(100) tetragonal RbCl2 surface (space group I4/mmm, #139), thickness t = 11.2 Å
functional: HISS
ionization energy: 6.8 eV

(100) tetragonal InAl4N5 surface (space group I-4, #82), thickness t = 14.2 Å
functional: r²SCAN
ionization energy: 6.0 eV